crystal, space group, case, method, remark, result, lab value
Mg₂SnGeP₄, "I-4, tetragonal", -, DFT-r2SCAN, -, calculated band gap 1.88 eV, -
CsK2RbAu2P2, Pm, "+2% biaxial strain in the (001) plane, other dimensions held", DFT-HSE06, -, mean distance to the nearest neighbour 2.936 Å; shortest distance from Rb to its first shell of neighbours 3.499 Å; longest distance from Rb to its first shell of neighbours 4.143 Å, -
MnCo₂Ge, "Fm-3m, cubic", (001)-plane biaxial strain: -3%, DFT-PBEsol, without LO-TO splitting, highest zone-center phonon 291 cm⁻¹, -
TiWAl, "Fmm2, orthorhombic", -, DFT-HSE06, -, calculated band gap 0.00 eV, -
MgHgZn3S5, R3m, on the lattice of CdHgZn3S5, DD-r2SCANH+SOC, -, calculated smallest direct gap 2.386 eV, -
tetragonal scheelite lutetium niobate, -, -, DFT-PBEsol, -, hole mass (harmonic mean over directions) 1.919 m_e, -
TaNbPt₂Pd₈, "C2/m, monoclinic", -, r2SCAN+rVV10, -, volume 15.1 Å³ per atom, -
Au₄S₄IBr₃, "P1, triclinic", -, PET-MAD-S 1.6+D3(BJ) (machine-learned potential), -, transverse speed of sound in a polycrystal 1.349 km/s; elastic Debye temperature 150.0 K, -
Sc₂VZnN, "P4/mmm, tetragonal", -, N12, -, magnetic moment 0.22 μB per atom, -
SrIrZn₂, "R3m, rhombohedral", (0001)-plane biaxial strain: -3%, DFT (LDA), -, density of states within about 0.2 eV of the Fermi level 0.434 states/eV per atom; mean Fermi velocity 4.150 10⁵ m/s, -
Hf₂InN, "P6₃/mmc, hexagonal", -, DFT-PBEsol, -, bulk modulus 157 GPa, -
Ti₂CSi, "Pmc2₁, orthorhombic", -, PET-MAD-S 1.6 (machine-learned potential), -, shear modulus (Hill average) 132.9 GPa; Young's modulus (Hill average) 325.9 GPa; Poisson's ratio (Hill average) 0.226; longitudinal speed of sound in a polycrystal 8.871 km/s; transverse speed of sound in a polycrystal 5.279 km/s; elastic Debye temperature 763.8 K, -
LaPdSn₂Si, "I4mm, tetragonal", -, DFT-HSE06, -, calculated band gap 0.00 eV, -
Hf2Ru, P4/mmm, -, DFT-r2SCAN, -, resistivity from phonons at 300 K (in the basal plane) 26.59 μΩ cm; resistivity from phonons at 300 K (along c) 54.43 μΩ cm; electron-phonon coupling constant λ 0.625; electrons' mean free path at 300 K 6.357 nm, -
Ti3STe5, P3m1, on the lattice of Hf3STe5, rVV10, without LO-TO splitting, highest zone-center phonon 267 cm⁻¹, -
TiNi₆In, "P4/mmm, tetragonal", fixed VNi₆In cell, DFT-PBEsol, -, phonon-limited resistivity at 300 K 16.1 μΩ cm, -
SO3, Pnna, -, DFT-PBEsol, -, lowest optical phonon at the zone centre (negative if imaginary) 129.5 cm⁻¹; mean lattice thermal conductivity at 300 K 12.37 W/(m K); mean lattice thermal conductivity at 300 K with a single isotope of each element 12.38 W/(m K), -
Cu₂In, "R3m, rhombohedral", fixed Ag₂In cell, DFT-PBEsol, doubtful, mean Fermi velocity 8.987 10⁵ m/s, -
kiddcreekite (Cu₆SnWS₈), -, -, B3LYP+SOC, -, volume 21.4 Å³ per atom, -
rutile hafnia, -, (001)-plane biaxial strain: +1%, DFT-PBEsol, -, lowest optical phonon at the zone centre (negative if imaginary) 96.97 cm⁻¹; mean lattice thermal conductivity at 300 K 23.92 W/(m K); lattice thermal conductivity across the c axis at 300 K 19.78 W/(m K); lattice thermal conductivity along the c axis at 300 K 32.20 W/(m K); mean lattice thermal conductivity at 300 K with a single isotope of each element 24.06 W/(m K), "unstrained HfO2 (phase not stated): thermal conductivity 1.14 W/(m K) (298 to 698 K), thermal conductivity 1.1 W/(m K) (298 K)"
Cd₃Zn₂Te₅, "R3m, rhombohedral", +1.5% [11-20] uniaxial strain, DFT-PBEsol, -, lowest optical phonon at the zone centre (negative if imaginary) 22.11 cm⁻¹, -
Ge4I5Br3, Cm, -, r2SCAN+rVV10, -, volume 33.5 Å³ per atom, -
Ba₃Pd₃Zn₃AlSi₂, "Cm, monoclinic", -, MACE-MPA-0 (machine-learned potential), -, shear modulus (Hill average) 19.11 GPa; Young's modulus (Hill average) 49.96 GPa; Poisson's ratio (Hill average) 0.307; longitudinal speed of sound in a polycrystal 3.463 km/s; transverse speed of sound in a polycrystal 1.828 km/s; elastic Debye temperature 209.6 K, -
MgSc2CSn, P4/mmm, -, DFT-PBEsol, -, bulk modulus 98 GPa, -